Simulation summary

β-gallia [C2/m, monoclinic], Na$_{\mathrm{Ga}}$ center, Ga_oct site, q = -2, 1×10²⁰ defects cm⁻³, without phonon-electron scattering, cell with b < c < a | HSE06 (partly with r²SCAN force constants) + T-matrix and Boltzmann transport (remark: the same calculation in r2SCAN missed its lab check on dopants that give free carriers; the defect's scattering is probably a little low) | κ$_L$ along a at 300 K 11.2 W m-1 K-1 | lattice thermal conductivity along the b axis at 300 K 17.4 W m-1 K-1 | phonon thermal conductivity normal to the (001) plane at 300 K 15.1 W m-1 K-1
alpha-aluminium oxide, Sb$_{\mathrm{Al}}$ center, 1E20 defects/cm3 of charge -2, Sb relaxes away from the ideal site, phonon scattering by carriers not included | HSE06 (partly with r²SCAN force constants) + T-matrix and Boltzmann transport (remark: the same calculation in r2SCAN missed its lab check on dopants that give free carriers; the defect's scattering is probably a little low; may not be converged in the phonon mesh; the change in the bonds probably reaches beyond the atoms calculated) | lattice thermal conductivity perpendicular to the c axis at 300 K 22.3 W m-1 K-1 | lattice contribution to the thermal conductivity in the c direction at 300 K 23.0 W m-1 K-1
zinc-blende GeSi [F-43m], P on Ge's site, ordered model, charge +1, no free-carrier scattering, 1e20 defects/cm³ | HSE06 (partly with r²SCAN force constants) + T-matrix and Boltzmann transport (remark: the same calculation in r2SCAN missed its lab check on dopants that give free carriers; the real, disordered material conducts heat much less well) | lattice thermal conductivity κ$_L$ at 300 K in the mass-only approximation for defect scattering 98.8 W m-1 K-1 | phonon thermal conductivity at 300 K with defect-induced force-constant changes but no mass difference 120 W m-1 K-1
periclase (magnesia), Be$_{\mathrm{Mg}}$ center, neutral, Be relaxed off-center, defect concentration 1 × 10²⁰ cm⁻³ | PBEsol (partly with r²SCAN force constants) + T-matrix and Boltzmann transport (remark: the same calculation in r2SCAN missed its lab check) | lattice thermal conductivity κ$_L$ at 300 K in the mass-only approximation for defect scattering 51.5 W m-1 K-1 | phonon thermal conductivity at 300 K with defect-induced force-constant changes but no mass difference 44.0 W m-1 K-1